Calculated properties

iodine-doped ZnSe (F-43m) with a dopant concentration of 3.4×10²⁰ atoms/cm³ (1.56% of the selenium replaced), periodic dopant array, charge state q = 0, cell fixed to the undoped r2SCAN lattice, local symmetry -43m by r2SCAN (remark: not checked against measurements) → mean I nearest-neighbour bond length 2.784 Å, I off-centering distance 0.00 Å, average nearest-neighbor distance of the replaced atom in the undoped crystal 2.454 Å
cubic LiF (space group Fm-3m), shear plane (111), shear direction [11-2], remaining stresses zero by r2SCAN (remark: past the first instability in r2SCAN) → frequency of the softest non-translational phonon mode in a small supercell under 21% shear strain (negative values denote imaginary modes) -4.59 THz, frequency of the softest non-translational phonon mode in a small supercell under 35% shear strain (negative values denote imaginary modes) -8.30 THz
bare β-Ga2O3(010), surface O atom (bonded to H and 2 Ga; level with the adsorbate-free surface's top heavy atom) beside reacted HF (split into F (on Ga) and H (on O)), coverage 0.73 per nm² by HSE06 ΔSCF on r2SCAN+rVV10 geometries (remark: its lab check passed, but had no case like this; the surface is metastable, as it has a lower form; other products may be lower) → EB(O 1s) (adsorbate-free surface E_vac = 0, calibrated to one experimental line) 538.68 eV, XPS chemical shift of O 1s from the substrate component 2.39 eV
clean Mo(110), gain peak (mostly the C-O stretch of O bonded to C and two Mo; the 2nd highest in wavenumber of 3 such) in the infrared difference spectrum (after less before, reacting groups only, field normal to the surface, 20 cm-1 line width) of the step Ru(dmbd)(CO)3 → Ru(dmbd)(CO)2* + CO* (dmbd = 2,3-dimethylbutadiene), A_cell = 1.1 nm² by r2SCAN+rVV10 (remark: such values missed their lab check in r2SCAN+rVV10; the product may have lower forms) → harmonic frequency 1153 cm^-1
amorphous In-Zn oxide (In:Zn = 2:1), O atom (bonded to 1 In and 3 Zn; 2.98 Å from the defect) at interstitial H (charge -1; as H on metal; nearest metals Zn at 1.7 Å, In at 2.1 Å, In at 2.2 Å, In at 3.0 Å and In at 3.0 Å) by r2SCAN (remark: not checked against measurements; a learned potential made the glass; usually not the lowest form at this charge; without the cell's charged background, about 0.2 eV higher per unit of positive charge; with the core hole its sign may differ) → initial-state O 1s core-level binding energy shift relative to the O average in the defect-free film -0.48 eV, defect-induced initial-state shift in the O 1s binding energy of the same atom 0.06 eV
the reaction 2 Ni(iPr-amd)2(g) + 7 AlI3(g) + 13/2 H2(g) → Ni2Al3(s) + 4 Al(iPr-amd)I2(g) + 13 HI(g), iPr-amd: N,N'-diisopropylacetamidinate by ωB97M(2) with measured sublimation enthalpies and rev-vdW-DF2's formation energy of the solid (remark: the same calculation in ωB97M-V missed its lab check) → heat of reaction at 298 K (ΔH) -0.52 eV
cubic NbC (space group Fm-3m), Rh diffusing interstitially by r2SCAN (remark: not checked against measurements) → Em (3D) 1.69 eV, solution energy at the highest saddle point, relative to bulk Rh 8.60 eV
orthorhombic ZrSi2 (space group Cmcm), C49 structure, axes c < a < b, in shear on (010) along [100], other stresses relaxed by r2SCAN → shear stress (true) at 18.6% applied shear strain 15.4 GPa, shear stress (true) at 19.2% applied shear strain 15.5 GPa, shear stress (true) at 19.7% applied shear strain 15.2 GPa, shear stress (true) at 20.1% applied shear strain 14.9 GPa, shear stress (true) at 21% applied shear strain 14.1 GPa
amorphous phase of In-Ga-Zn-O with 1:4:1 cation stoichiometry, O atom (bonded to 1 In, 1 Ga and 1 Zn; 2.44 Å from the defect) at interstitial H (charge -1; as H on metal; nearest metals Zn at 1.7 Å, In at 1.8 Å, Ga at 2.8 Å, Ga at 2.9 Å and Ga at 3.4 Å) by HSE06 on r2SCAN geometries (remark: such values missed their lab check; a learned potential made the glass; usually not the lowest form at this charge; the sign means little, as η is near 1) → ¹⁷O QCC (C_Q) -3.93 MHz
reaction Al(C2H5)(EtCp)* → Al(EtCp)* + C2H5* on Al/Ru-terminated RuAl(110) by rev-vdW-DF2 (remark: this method missed its lab check; an adsorbate's ring lies on the surface, and has nearly left its metal) → activation energy from the adsorbed reactant 0.52 eV
monoclinic ordered Ga0.125Al0.875N (space group Cm), Pd atom occupying a Ga lattice site (Pd_{Ga}), alloy with an ordered atomic arrangement by r2SCAN → r_min(Pd–N), charge state q = +2 1.99 Å, Pd dopant offset from the lattice site at q = +2 0.11 Å, r_min(Pd–N), charge state q = +1 2.02 Å, Pd dopant offset from the lattice site at q = +1 0.07 Å, r_min(Pd–N), charge state q = 0 2.09 Å, Pd dopant offset from the lattice site at q = 0 0.01 Å
cubic BAs (space group F-43m), (110) slab, bulk cleaved between layers separated by 1.69 Å, 18.6 Å slab with B and As in each outermost layer, after relaxation in the 1×1 cell, As lying 1.86 Å inward of the outermost atom by r2SCAN → out-of-plane displacement Δz from the bulk site (positive outward) 0.00 Å, in-plane displacement from the bulk position 0.02 Å, Bader charge -0.20 e, shortest As-B interatomic distance 2 Å
amorphous SiO2 with a surface OH density of 4.1 nm⁻², band of the O-H stretch of hydrogen-bonded OH bonded to Si (the higher in wavenumber of 2 such; one mode per cell) at the reacting site before the step O-H* + SiMe3(NEt2) → O-SiMe2(NEt2)* + CH4, A_cell = 1.5 nm² by rev-vdW-DF2 (remark: not checked against measurements; one small patch, and a learned potential made the glass) → IR intensity per cell with the field normal to the surface 11 km/mol
gaseous Si(NH2)(OMe)2, name: amidodimethoxosilicon by G0W0@ωB97X-D3(BJ)//ωB97X-D3(BJ) (remark: not checked against measurements) → ionisation energy of occupied level 13, counted from the highest, degenerate levels grouped 16.1 eV, ionisation energy of occupied level 14, counted from the highest, degenerate levels grouped 16.2 eV, ionisation energy of occupied level 15, counted from the highest, degenerate levels grouped 17.1 eV, ionisation energy of occupied level 16, counted from the highest, degenerate levels grouped 17.9 eV, ionisation energy of occupied level 17, counted from the highest, degenerate levels grouped 22.5 eV, ionisation energy of occupied level 18, counted from the highest, degenerate levels grouped 26.9 eV
α-Al2O3(0001) slab with a fluorinated surface holding 10.2 F per nm², reaction Al* + 3 F* + 2 Hacnac(g) → Al vacancy + AlF(acnac)2(g) + 2 HF(g) (acnac = 4-iminopent-2-en-2-olate) at a top Al atom (originally bonded to 3 F and 3 O), with surface reconstruction, 1.37 nm² surface cell by ωB97M-V//r2SCAN+rVV10 (remark: r2SCAN+rVV10 missed its lab check on which materials etch; the surface has many rebuilt forms, and lower ones may exist) → overall reaction energy per removed atom 3.76 eV
a shorted capacitor of wurtzite Al0.67Sc0.33N (0001) between Ti-ended TiN(111) electrodes, 8 cation planes thick, ordered alloy with zigzag chains of the rarer cation, rock-salt TiN strained to fit the film, single domain, with 1/3 F added for each outermost cation at its top interface, polarized toward the top interface by r2SCAN+rVV10 (remark: not checked against measurements; the electrode is strained by up to 5.6%) → out-of-plane polarization Pz of the film's central structure, evaluated at zero field with the nonpolar layered hexagonal phase as the reference 109.3 μC/cm2, D-field in the middle of the film 111.4 μC/cm2, out-of-plane strain at the film center relative to bulk with the same in-plane lattice parameters 0.6 %
wurtzite Al0.75Y0.25N(0001) thin-film capacitor with its top and bottom Ni(111) electrodes shorted together, N = 8 cation planes, zigzag-chain ordering of the minority cation, face-centred cubic Ni strained to the film, sharp interfaces, monodomain, P-tail interface by r2SCAN+rVV10 (remark: not checked against measurements) → surface density of contacts between the film's Y and the electrode's Ni 10.7 per nm², smallest interatomic separation between film-side Y and electrode-side Ni 2.73 Å, ⟨d⟩ of Y(film)–Ni(electrode) contacts 3.05 Å
gas-phase conversion of SiH2I2 to SiH2INHN(CH3)2 via protonolysis by (CH3)2NNH2 with release of HI by transition-state theory with Eckart tunneling on PBE0-D3(BJ)//ωB97X-D3(BJ) (remark: the same calculation in ωB97M-V missed its lab check on rates) → log10(k∞/cm³ molecule⁻¹ s⁻¹) at 100 °C -15.6, log10(k∞/cm³ molecule⁻¹ s⁻¹) at 200 °C -15.5, log10(k∞/cm³ molecule⁻¹ s⁻¹) at 300 °C -15.4, log10(k∞/cm³ molecule⁻¹ s⁻¹) at 400 °C -15.4
Ge dangling bond (backed by two Si and one Ge) with added OH near the interface of SiO2 on relaxed Si0.75Ge0.25(001), 0.9 Å deep in Si0.75Ge0.25, measured from interface 1 by HSE06 (remark: one site in one model; the passivant also bonds to other atoms; its rebonding leaves an atom further out short of a bond) → net spin polarization N↑ − N↓ in charge state +2 0.00 μ_B
V_O–H complex near the o-Hf0.5Zr0.5O2(100)/a-Al2O3 interface, 0.0 Å from interface 1 on the amorphous Al2O3 side by r2SCAN (remark: one site in one model; not checked against measurements) → binding energy (positive if bound) relative to interstitial H 6.5 Å into the orthorhombic Hf0.5Zr0.5O2 (Fermi level at the CBM of orthorhombic Hf0.5Zr0.5O2) 0.84 eV
ferroelectric orthorhombic HfO2, complex formed by the H interstitial and a Ta atom occupying a Hf lattice site (H_{i}–Ta_{Hf}), charge -1, C1 symmetry, local vibrational mode: the 2nd highest of 3 by PBEsol at r2SCAN's lattice → harmonic vibrational frequency 1396 cm^-1
amorphous phase of In-Ga-Zn-O with 1:3:6 cation stoichiometry, O atom (of a hydroxyl; neighbours Ga at 1.92 Å (which has 3 O), Zn at 2.09 Å (4 O), Zn at 2.11 Å (4 O); H at 0.984 Å; 0.98 Å from the defect) at an O vacancy holding two H (charge +2; as one H on metal and a hydroxyl; the missing O was bonded to 1 Ga and 3 Zn; nearest metals Ga at 1.6 Å, Zn at 2.1 Å, Zn at 2.1 Å, Zn at 2.6 Å and In at 3.4 Å) by r2SCAN (remark: such values missed their lab check; a learned potential made the glass) → ¹⁷O QCC (C_Q) -5.09 MHz, electric field gradient asymmetry parameter 0.50
amorphous phase of In-Ga-Zn-O with 5:1:3 cation stoichiometry, In atom (bonded to 6 O; to 5 O without the defect; 2.70 Å from the defect) at interstitial H (charge -1; as a hydroxyl; nearest metals Zn at 2.4 Å, Zn at 2.5 Å, In at 2.7 Å, In at 3.0 Å and Zn at 3.1 Å) by HSE06 on r2SCAN geometries (remark: such values missed their lab check, which had only other elements; a learned potential made the glass; it may ionize in a larger cell; metals trap two of the electrons, and in HSE06 such forms are almost never as stable as charge +1) → ¹¹⁵In NQCC (C_Q) -116 MHz
HCOOH* dissociation to HCOO* + H* on F/Rh(111) with 9.9 F atoms/nm², lateral cell area: 1.01 nm² by optB88-vdW//rev-vdW-DF2 (remark: the same calculation in rev-vdW-DF2 missed its lab check on clean surfaces' barriers; the barrier may be too high, as the path starts above the reactants' lowest state; the clean surface's value is doubtful) → difference in gas-referenced transition-state energy between the covered and clean surfaces (covered − clean) 0.44 eV
Si-Si cleavage by OH⁻(aq) in SiGe modeled as the Si(OH)3-Si(GeH3)3 cluster, microsolvated by 3 extra waters, 1 mol/L etchant, associative route by PBE0-D3(BJ)/SMD//B3LYP-D4 (remark: this method missed its lab check) → largest free energy barrier at 25 °C measured from the reactants or any preceding minimum 64.0 kJ/mol, common logarithm of the transition-state theory (TST) rate per bond per second in 1 molar etchant at 25 °C 1.6
pre-reaction complex of the gas-phase protolysis TaI5 + CH3CH(CH3)OH → Ta(CH3CH(CH3)O)I4 + HI, spin-zero state by PBE0-D3(BJ)//ωB97X-D3(BJ) (remark: not checked against measurements) → enthalpy change from the free reactants at 298 K -82.0 kJ/mol
4H-SiC, complex formed by a Ge atom occupying a Si lattice site and a B atom occupying a Si lattice site (Ge_{Si}–B_{Si}), 4H polytype, charge 0, spin 1/2, on the hexagonal site of Si and the hexagonal site of Si, about C1 symmetry, nucleus: C with 4 Si at 1.89 to 1.90 Å, 2.96 Å from the atom with the most spin by DD-PBE0 on HSE06 geometries → A_iso(¹³C) 11.4 MHz, ¹³C anisotropic hyperfine parameter b (A∥ = a + 2b) 6.46 MHz, N↑ − N↓ in the atom's Voronoi cell 0.057 electrons
zircon-type ZrSiO4, complex formed by an O vacancy and a F atom occupying an O lattice site (V_{O}–F_{O}), charge 0, spin 1/2, about Cs symmetry, nucleus: Zr with 7 O at 2.10 to 2.29 Å, 3.01 Å from the atom with the most spin by HSE06 (remark: this charge is never the stable one) → N↑ − N↓ in the atom's Voronoi cell 0.081 electrons, s contribution to the site's PAW-sphere spin magnetisation 0.010 electrons, Np↑ − Np↓ in the atom's PAW sphere 0.001 electrons, Nd↑ − Nd↓ in the atom's PAW sphere 0.048 electrons, f component of the site's PAW-sphere spin magnetisation 0.001 electrons
a-InZnO (In:Zn = 1:2), Zn atom (bonded to 4 O; to 5 O without the defect; 2.43 Å from the defect) at an O vacancy holding two H (charge 0; as two H on metals; the missing O was bonded to 2 In and 2 Zn; nearest metals In at 2.1 Å, Zn at 2.2 Å, Zn at 2.4 Å, In at 2.8 Å and Zn at 3.0 Å) by LAK on r2SCAN geometries (remark: such values missed their lab check; a learned potential made the glass; includes a lasting rearrangement of the glass) → ⁶⁷Zn quadrupolar coupling constant C_Q 33.6 MHz
Si–O bond cleavage in Si(OH)3-OAs(OH)2 (a cluster model of As-doped oxide) by H2F3⁻ in aqueous solution, microsolvated by 3 extra waters, 1 mol/L etchant, associative route by LC-ωPBE-D3(BJ)/SMD//B3LYP-D4 (remark: this method missed its lab check; in ωB97M-V/SMD it lies below a neighboring minimum, so is no barrier from that side) → free energy of the third transition state (Si-O bond breaking with hydrogen transfer) with respect to the isolated reactants at 25 °C 26.2 kJ/mol
monoclinic ZrO2 (space group P21/c), complex formed by an O self-interstitial and a Cl atom occupying an O lattice site (O_{i}–Cl_{O}), charge -2, spin 1/2, on the O site with 3 Zr at a mean 2.09 Å, about C1 symmetry, nucleus: Zr with 6 O at 2.11 to 2.28 Å and 1 Cl at 2.48 Å, with the most spin by r2SCAN on HSE06 geometries (remark: not checked against measurements) → CQ(⁹¹Zr) -25.2 MHz
a-GaZnO (Ga:Zn = 5:1), Ga atom (bonded to 6 O; to 5 O without the defect; 2.80 Å from the defect) at interstitial H (charge -1; as a hydroxyl; nearest metals Zn at 2.5 Å, Ga at 2.5 Å, Ga at 2.6 Å, Ga at 2.6 Å and Ga at 2.8 Å) by HSE06 on r2SCAN geometries (remark: such values missed their lab check; a learned potential made the glass; metals trap two of the electrons) → ⁷¹Ga quadrupole coupling C_Q (eQV_zz/h) 12.2 MHz